{"compound": "perovskite BaZrO3 with 2 Bi for Ba and 1 Ba vacancy in 8 formula units", "system": "lowest arrangement found, stress-free, space group P4mm, pseudocubic axes a ≤ b ≤ c", "method": "r2SCAN+rVV10", "remark": "not checked against measurements; includes local shifts around the defects", "average polar displacement of Zr along a [Å]": 0.000, "mean Zr polar displacement along the b axis [Å]": 0.000, "mean Zr polar displacement along the c axis [Å]": 0.119, "ionic polarisation using formal charges [μC/cm²]": 26.7}
{"compound": "perovskite-phase SrZrO₃ with 2 tantalum substituted for zirconium and 1 strontium vacancy for every 8 formula units", "system": "most stable configuration found, fully relaxed, P1 symmetry, pseudocubic a ≤ b ≤ c", "method": "DFT (LDA)", "remark": "not checked against measurements; includes local shifts around the defects", "average polar displacement of Zr along a [Å]": 0.001, "mean Zr polar displacement along the b axis [Å]": 0.010, "mean Zr polar displacement along the c axis [Å]": 0.025}